We ran r2SCAN on a beryllium atom occupying an aluminum lattice site in AlAs and found that its nearest-neighbour distance dNN of Be (neighbour: As), charge -1 is 2.31 Å and its Be displacement from the ideal lattice site, charge state -1 is 0.03 Å.